Q: What does LAK on r²SCAN geometries give for Ta_Zn-doped Zn2SnO4 (P4122) at 12.5% site fraction, 3.1×10²¹ Ta/cm³ (periodic neutral impurity centers of point group 1, first coordination shell of 6 O, pristine r2SCAN lattice vectors, non-SOC calculation) (remark: not checked against measurements; its carriers are neither clearly free nor bound)?
A: The total moment μ_tot per dopant is 0.98 μ_B, the atom-resolved magnetic moment M(Ta) is 0.67 μ_B and the magnetization on the sites adjacent to Ta is 0.05 μ_B.

Q: What does harmonic transition-state theory on r²SCAN+rVV10//rev-vdW-DF2 give for CH3CH(CH3)OH* dissociation to CH3C(CH3)OH* and H* on the PhEt-covered Ru(0001) surface (1.3 PhEt/nm²) (1.59 nm² cell, PhEt: ethylbenzene) (remark: the same calculation in rev-vdW-DF2 missed its lab check on clean surfaces' barriers; any barrier to entering the layer is left out; may be too fast, as any rise to the separated fragments isn't counted)?
A: The log10 of the unblocked reaction probability per gas-surface encounter at 300 °C (no blocking by the layer) is -1.4.

Task: estimate the HISS result for interstitial oxygen near the interface between amorphous Al2O3 and the underlying amorphous SiO2 (in a-SiO2, 0.7 Å from interface 2, bonded to 1 Al + 1 Si for q = +1 and 1 Al + 1 Si for q = -2) (remark: one site in one model; the defect moves or rebonds away from this site; its depth differs with its charge; the same calculation in HSE06 missed its lab check).
Answer: defect effective U parameter centered on charge state 0 1.58 eV and defect effective U parameter centered on charge state -1 0.11 eV

Task: estimate the collision-limit rate theory on PBE0-D3(BJ)//ωB97X-D3(BJ) result for the exchange reaction ScH2Br(g) + AlH3(g) → ScH3(g) + AlH2Br(g) (remark: not checked against measurements; no saddle was found, and the real rate may be far lower; the pair may be trapped as a complex).
Answer: upper bound on log10(k∞/cm³ molecule⁻¹ s⁻¹) at 100 °C -19.4, upper bound on log10(k∞/cm³ molecule⁻¹ s⁻¹) at 200 °C -17.2, upper bound on log10(k∞/cm³ molecule⁻¹ s⁻¹) at 300 °C -15.8 and upper bound on log10(k∞/cm³ molecule⁻¹ s⁻¹) at 400 °C -14.8

Q: What does HSE06 ΔSCF give for an N atom (bonded to 2 Al at 1.93 to 2.10 Å and 2 Ga at 1.93 to 1.96 Å; 3.2 Å from the defect's centre; 0.8 Å into the Al0.25Ga0.75N from the interface at the N face (000-1) of Al0.25Ga0.75N) at an N dangling bond (backed by three Al) (charge -1; 1.3 Å into the Al0.25Ga0.75N from the interface at the N face (000-1) of Al0.25Ga0.75N) in a stack of Al2O3 on Al0.25Ga0.75N(0001) (remark: atoms' shifts narrowly missed their lab check; one small model of the interface; the glass has partly ordered)?
A: The ΔBE(N 1s) vs. the interior average of defect-free Al0.25Ga0.75N is -0.73 eV.

Task: estimate the DFT (r2SCAN) result for the complex formed by carbon substituting for aluminum and gallium substituting for aluminum in sapphire (Al2O3) (charge +3, C1 symmetry, local vibrational mode: the 3rd highest of 3, mostly of atoms other than the defect's C) (remark: its lab check passed, but had no case like this).
Answer: wave number within the harmonic approximation 1050 cm-1

Task: estimate the HSE06-D3//r²SCAN+rVV10 result for Si0.5Ge0.5(100) with OH on each dimer's Si and H on its Ge, on alternate sides of the row, with adsorbed GeH4 (molecular adsorption, coverage 0.82 nm⁻²) (remark: not checked against measurements; one random arrangement of the alloy).
Answer: ΔE_ads (negative means binding) -0.36 eV

Q: What does rev-vdW-DF2//r²SCAN+rVV10 give for the reaction Hf* + 4 F* + 4 CH3SH(g) → Hf vacancy + Hf(SCH3)4(g) + 4 HF(g) at a top Hf atom (originally bonded to 6 F; already out on the surface, 6.3 Å from its lattice site) on surface-fluorinated monoclinic HfO2(-111) (F coverage: 18.3 atoms/nm²) (reconstructed surface, 1.31 nm² cell) (remark: r2SCAN+rVV10 missed its lab check on which materials etch; the surface has many rebuilt forms, and lower ones may exist; the surface is metastable, as it has a lower form)?
A: The overall reaction energy per atom removed is 5.60 eV.